DFT results

When Nb2FeB2 in P4/mbm is calculated with DFT (r2SCAN), the D_calc is 7.65 g/cm³, the energy relative to competing phases is 19 meV/atom, the E_coh is 6.64 eV per atom and the electronic DOS g(E_F) is 0.32 per eV per atom.

When ZrO(NO3)2 in No. 62 is calculated with r2SCAN+rVV10, the D_calc is 3.03 g/cm³, the energy relative to competing phases is 25 meV/atom and the E_coh is 4.85 eV per atom.

We ran DFT (r2SCAN) on Mg2Si3(BF4)4F12 in No. 143 and found that its D_calc is 2.28 g/cm³, its energy relative to competing phases is 10 meV/atom and its E_coh is 5.12 eV per atom.

When Sc2WO5 in P21/c is calculated with DFT (r2SCAN), the D_calc is 6.45 g/cm³, the energy relative to competing phases is 60 meV/atom, the E_coh is 6.93 eV per atom and the electronic DOS g(E_F) is 0.05 per eV per atom.

When LiCo6P4 in P-6m2 is calculated with DFT (r2SCAN), the D_calc is 6.68 g/cm³, the energy relative to competing phases is -16 meV/atom, the E_coh is 4.51 eV per atom and the electronic DOS g(E_F) is 0.34 per eV per atom.

We ran DFT (r2SCAN) on CsPtAg in No. 131 and found that its D_calc is 6.07 g/cm³, its energy relative to competing phases is 689 meV/atom, its E_coh is 2.53 eV per atom and its electronic DOS g(E_F) is 0.93 per eV per atom.

We ran DFT (r2SCAN) on Nb5Co4Ge in No. 123 and found that its D_calc is 8.53 g/cm³, its energy relative to competing phases is 140 meV/atom, its E_coh is 5.60 eV per atom and its electronic DOS g(E_F) is 0.44 per eV per atom.

When LiF in No. 194 is calculated with DFT (r2SCAN), the D_calc is 2.70 g/cm³, the energy relative to competing phases is 45 meV/atom and the E_coh is 4.35 eV per atom. In experiments on LiF (Fm-3m), the cohesive energy is 204 kcal/mol (six-coordinate structure). In experiments on LiF (rock-salt, Fm-3m), the density is 2.6 g/cm³.

When Ba3La2Sb4 in No. 76 is calculated with DFT (r2SCAN), the D_calc is 5.67 g/cm³, the energy relative to competing phases is 34 meV/atom and the E_coh is 4.08 eV per atom.

When Ta2Ni8Cu2Zn5Al3 in No. 99 is calculated with DFT (r2SCAN), the D_calc is 9.14 g/cm³, the energy relative to competing phases is 21 meV/atom, the E_coh is 4.30 eV per atom and the electronic DOS g(E_F) is 0.42 per eV per atom.

When 1T-PtSe2 is calculated with r2SCAN+rVV10, the D_calc is 9.23 g/cm³, the E_coh is 4.28 eV per atom and the electronic DOS g(E_F) is 0.081 per eV per atom. In experiments on it, the density is 9.53 g/cm³.

When MgV4O5 in No. 12 is calculated with r2SCAN+U, the D_calc is 5.16 g/cm³ and the energy relative to competing phases is 14 meV/atom.

When Ca2Sc2O5 in No. 58 is calculated with DFT (r2SCAN), the D_calc is 3.78 g/cm³, the energy relative to competing phases is 24 meV/atom and the E_coh is 6.50 eV per atom.

We ran r2SCAN+U+rVV10 on Ta2VO7 in No. 5 and found that its D_calc is 6.65 g/cm³ and its energy relative to competing phases is 61 meV/atom.

We ran DFT (r2SCAN) on LaRh2 in No. 191 and found that its D_calc is 8.66 g/cm³, its E_coh is 5.44 eV per atom and its electronic DOS g(E_F) is 0.976 per eV per atom.

We ran r2SCAN+rVV10 on ZrAs2Se5 in No. 11 and found that its D_calc is 5.17 g/cm³, its energy relative to competing phases is 43 meV/atom and its E_coh is 3.84 eV per atom.

We ran DFT (r2SCAN) on CsAg in Pm-3m and found that its D_calc is 4.59 g/cm³, its energy relative to competing phases is 106 meV/atom, its E_coh is 1.67 eV per atom and its electronic DOS g(E_F) is 0.03 per eV per atom.

When FeS in P-62m is calculated with r2SCAN+rVV10, the D_calc is 4.91 g/cm³, the energy relative to competing phases is 58 meV/atom and the E_coh is 4.47 eV per atom. In the lab, FeS (NiAs type, P63/mmc) shows a cohesive energy of 4.14 eV per atom. In the lab, FeS (phase not stated) shows a density of 4.62 g/cm³.

We ran DFT (r2SCAN) on Sc2NiCu in No. 221 and found that its D_calc is 5.43 g/cm³, its energy relative to competing phases is 3 meV/atom, its E_coh is 4.52 eV per atom and its electronic DOS g(E_F) is 0.72 per eV per atom.

When β-NaBH4 in No. 137 is calculated with DFT (r2SCAN), the D_calc is 1.17 g/cm³ and the E_coh is 3.15 eV per atom. When NaBH4 (face-centred cubic, Fm-3m) is measured, the density is 1.074 g/cm³.

When ScTi3Mn4 in No. 229 (no spin) is calculated with DFT (r2SCAN), the D_calc is 6.27 g/cm³, the E_coh is 3.70 eV per atom and the electronic DOS g(E_F) is 1.632 per eV per atom.

We ran DFT (r2SCAN) on BaNi3Se4 in C2/m and found that its D_calc is 5.39 g/cm³, its energy relative to competing phases is 95 meV/atom and its E_coh is 4.03 eV per atom.

When spinel Ni2GeO4 is calculated with r2SCAN+U, the D_calc is 6.03 g/cm³ and the energy relative to competing phases is -49 meV/atom.

We ran r2SCAN+U on Fe2O(PO4) in No. 141 and found that its D_calc is 4.11 g/cm³ and its energy relative to competing phases is 4 meV/atom. Measurements on Fe2O(PO4) (Pnma) find a density of 4.18 g/cm³ (single crystal, direct density measurement).

When PbBiIrSe4Br in C2/m (no spin) is calculated with r2SCAN+rVV10, the D_calc is 7.89 g/cm³, the E_coh is 3.48 eV per atom and the electronic DOS g(E_F) is 0.268 per eV per atom.

We ran DFT (r2SCAN) on NaCrTe2 in No. 164 and found that its D_calc is 5.20 g/cm³, its energy relative to competing phases is -48 meV/atom and its E_coh is 3.04 eV per atom.

When FeCoAl2 in No. 123 is calculated with DFT (r2SCAN), the D_calc is 5.86 g/cm³, the E_coh is 4.52 eV per atom and the electronic DOS g(E_F) is 0.263 per eV per atom.

We ran r2SCAN+rVV10 on Ag4Se in No. 11 and found that its D_calc is 9.27 g/cm³, its energy relative to competing phases is 16 meV/atom, its E_coh is 3.13 eV per atom and its electronic DOS g(E_F) is 0.16 per eV per atom.

When ScNb3Fe8 in No. 164 is calculated with DFT (r2SCAN), the D_calc is 7.65 g/cm³, the energy relative to competing phases is 10 meV/atom, the E_coh is 5.11 eV per atom and the electronic DOS g(E_F) is 0.81 per eV per atom.

When Al3RhO6 in No. 14 is calculated with r2SCAN+rVV10, the D_calc is 4.70 g/cm³, the energy relative to competing phases is 68 meV/atom and the E_coh is 6.11 eV per atom.

When InVO3 in No. 9 is calculated with r2SCAN+U, the D_calc is 6.26 g/cm³ and the energy relative to competing phases is 49 meV/atom.

We ran DFT (r2SCAN) on zinc-blende GaN and found that its D_calc is 6.11 g/cm³ and its E_coh is 4.46 eV per atom. In experiments on it, the density is 6.095 g/cm³ (zincblende). In experiments on GaN (P63mc), the cohesive energy is 203 kcal/mol, or 4.4 eV per atom (heat of atomisation at 298 K).